Calculations on Ta4ReMo2Ir (Pmmm) with vdW-DF3-opt1 yield a theoretical band gap Eg of 0.00 eV.
With LDA, we obtain for Mn2Fe3Ni2 (C2/m) (remark: not the ground state) a theoretical band gap Eg of 0.00 eV.